Simulation summary

| crystal | symmetry | case | theory | remark | ΔE_f [eV] |
|---|---|---|---|---|---|
| CaZn₂P₂ | P3̄m1, no. 164 | neutral vacancy on the zinc sublattice, pure-element reservoirs, 30-atom supercell | WC | doubtful: it includes the strain energy of another functional's geometry | 2.2 |
| Ge₇Si₃ | Cm, no. 8 | neutral antisite silicon on the germanium sublattice (site 4 of 7), 30-atom simulation cell, Si-rich chemical potentials | LDA | doubtful: it includes the strain energy of another functional's geometry | 0.1 |